Calculated properties

According to r²SCAN+rVV10, a shorted capacitor of wurtzite GaN (0001) between Al(111) electrodes (8 cation planes thick, fcc Al strained to fit the film, single domain, planes counted from the interface that the polarization points away from) (remark: not checked against measurements; an electrode reconstructed; an interface reacted) has a density of states at the Fermi level in cation plane 1 of 0.032 per eV per cation, a density of states at the Fermi level in cation plane 2 of 0.0020 per eV per cation, a density of states at the Fermi level in cation plane 3 of 0.00026 per eV per cation, a density of states at the Fermi level in cation plane 4 of 5.8e-05 per eV per cation, a density of states at the Fermi level in cation plane 5 of 0.00014 per eV per cation and a density of states at the Fermi level in cation plane 6 of 0.00096 per eV per cation.
At the r²SCAN+rVV10 level, a KNbO3(001) thin-film capacitor (polar tetragonal P4mm phase) with TiC(001) electrodes at zero bias (short circuit) (17 cation planes thick, ending in NbO2, rock-salt TiC strained to fit the film, abrupt single-domain model, planes counted from the interface that the polarization points away from) (remark: not checked against measurements; the electrode is strained by up to 8.1%) shows a density of states at the Fermi level in cation plane 1 of 0.11 per eV per cation, a density of states at the Fermi level in cation plane 2 of 0.0014 per eV per cation, a density of states at the Fermi level in cation plane 3 of 0.014 per eV per cation, a density of states at the Fermi level in cation plane 4 of 0.00032 per eV per cation, a density of states at the Fermi level in cation plane 5 of 0.022 per eV per cation and a density of states at the Fermi level in cation plane 6 of 0.00060 per eV per cation.
According to r²SCAN+rVV10, a KNbO3(001) thin-film capacitor (polar tetragonal P4mm phase) with VN(001) electrodes at zero bias (short circuit) (17 cation planes thick, ending in NbO2, rock-salt VN strained to fit the film, abrupt single-domain model, planes counted from the interface that the polarization points away from) (remark: not checked against measurements) has a density of states at the Fermi level in cation plane 1 of 0.38 per eV per cation, a density of states at the Fermi level in cation plane 2 of 0.0067 per eV per cation, a density of states at the Fermi level in cation plane 3 of 0.39 per eV per cation, a density of states at the Fermi level in cation plane 4 of 0.0042 per eV per cation, a density of states at the Fermi level in cation plane 5 of 0.23 per eV per cation and a density of states at the Fermi level in cation plane 6 of 0.0029 per eV per cation.
According to r²SCAN+rVV10, a shorted capacitor of wurtzite AlN (0001) between O-ended RuO2(100) electrodes (8 cation planes thick, rutile RuO2 strained to fit the film, single domain, planes counted from the interface that the polarization points away from) (remark: not checked against measurements; an electrode reconstructed; an interface reacted) has a density of states at the Fermi level in cation plane 1 of 0.0059 per eV per cation, a density of states at the Fermi level in cation plane 2 of 0.00069 per eV per cation, a density of states at the Fermi level in cation plane 3 of 9.3e-05 per eV per cation, a density of states at the Fermi level in cation plane 4 of 1.2e-05 per eV per cation, a density of states at the Fermi level in cation plane 5 of 1.2e-05 per eV per cation and a density of states at the Fermi level in cation plane 6 of 9.2e-05 per eV per cation.
According to r²SCAN+rVV10, a shorted capacitor of polar (Pca21) Hf0.5Zr0.5O2 (111) between Ru(0001) electrodes (6 cation planes thick, ordered alloy, hcp Ru strained to fit the film, abrupt single-domain model, polarization counted from cubic fluorite, with 1 O added for each outermost cation at its top interface, polarized toward the top interface, planes counted from the interface that the polarization points away from) (remark: not checked against measurements) has a density of states at the Fermi level in cation plane 1 of 0.070 per eV per cation, a density of states at the Fermi level in cation plane 2 of 0.0040 per eV per cation, a density of states at the Fermi level in cation plane 3 of 0.00016 per eV per cation, a density of states at the Fermi level in cation plane 4 of 5.7e-05 per eV per cation, a density of states at the Fermi level in cation plane 5 of 0.00075 per eV per cation and a density of states at the Fermi level in cation plane 6 of 0.014 per eV per cation.
At the r²SCAN+rVV10 level, the NiSi2/Al0.67Sc0.33N/NiSi2 stack in short circuit ((0001)-oriented wurtzite film, Si-terminated (111) electrodes) (8 cation planes thick, ordered alloy with zigzag chains of the rarer cation, fluorite-type NiSi2 strained to fit the film, abrupt single-domain model, polarized from bottom to top, with one N vacancy in the outermost layer at the bottom interface, one per 83 Å², neutral cell, planes counted from the interface that the polarization points away from) (remark: not checked against measurements) shows a density of states at the Fermi level in cation plane 1 of 0.017 per eV per cation, a density of states at the Fermi level in cation plane 2 of 0.0016 per eV per cation, a density of states at the Fermi level in cation plane 3 of 0.00018 per eV per cation, a density of states at the Fermi level in cation plane 4 of 3.5e-05 per eV per cation, a density of states at the Fermi level in cation plane 5 of 8.2e-05 per eV per cation and a density of states at the Fermi level in cation plane 6 of 0.00036 per eV per cation.
At the r²SCAN+rVV10 level, a ferroelectric Pca2_1 Hf0.5Zr0.5O2(001) film sandwiched between Mo(110) electrodes under short-circuit conditions (8 cation planes thick, ordered alloy, bcc Mo strained to fit the film, abrupt single-domain model, polarization counted from cubic fluorite, with 1/2 O added for each outermost cation at its top interface, polarized away from the top interface, planes counted from the interface that the polarization points away from) (remark: not checked against measurements) shows a density of states at the Fermi level in cation plane 1 of 0.058 per eV per cation, a density of states at the Fermi level in cation plane 2 of 0.0035 per eV per cation, a density of states at the Fermi level in cation plane 3 of 0.00025 per eV per cation, a density of states at the Fermi level in cation plane 4 of 2e-05 per eV per cation, a density of states at the Fermi level in cation plane 5 of 5.4e-05 per eV per cation and a density of states at the Fermi level in cation plane 6 of 0.00071 per eV per cation.
According to r²SCAN+rVV10, an MFM capacitor at V = 0 (film: Pca21 Hf0.5Zr0.5O2 (001), both electrodes: TiN (111) with Ti termination) (8 cation planes thick, ordered alloy, rock-salt TiN strained to fit the film, abrupt single-domain model, polarization counted from cubic fluorite, with 1/2 N added for each outermost cation at its top interface, polarized away from the top interface, planes counted from the interface that the polarization points away from) (remark: not checked against measurements; the film became distorted at an interface) has a density of states at the Fermi level in cation plane 1 of 0.062 per eV per cation, a density of states at the Fermi level in cation plane 2 of 0.0044 per eV per cation, a density of states at the Fermi level in cation plane 3 of 0.00039 per eV per cation, a density of states at the Fermi level in cation plane 4 of 0.00013 per eV per cation, a density of states at the Fermi level in cation plane 5 of 0.00090 per eV per cation and a density of states at the Fermi level in cation plane 6 of 0.012 per eV per cation.